DFT results

the gas-phase ion-pair formation e⁻ + InMe2(NSi2H6) → InMe(NSi2H6)⁺ + CH3⁻ + e⁻; CCSD(T)//ωB97X-D3(BJ) (remark: not checked against measurements); thermodynamic threshold energy at 0 K 9.00 eV
gas-phase dissociative ionization e⁻ + GeH2Et2 → GeHEt2⁺ + H + 2 e⁻; B2GP-PLYP-D3(BJ)//ωB97X-D3(BJ) (remark: not checked against measurements); thermodynamic threshold energy at 0 K 10.05 eV